Li2CuVS4 (P-42m); HSE; calculated minimum direct band gap: 2.65 eV
RbGeAsI$_{6}$ (R3, #146); HSE; calculated minimum direct band gap: 1.56 eV; calculated band-gap energy (incl. SOC): 1.43 eV
SnWO4 (Pnna); HSE; calculated minimum direct band gap: 2.00 eV; calculated band-gap energy (incl. SOC): 1.89 eV; vs experiment: band gap = 1.7 eV (α, orthorhombic); SnWO4 (β (cubic), P213): band gap = 2.7 eV (direct, approximate)
ordered LiCd$_{0.75}$Zn$_{0.25}$P (Pmn2$_{1}$, #31); HSE; calculated minimum direct band gap: 1.30 eV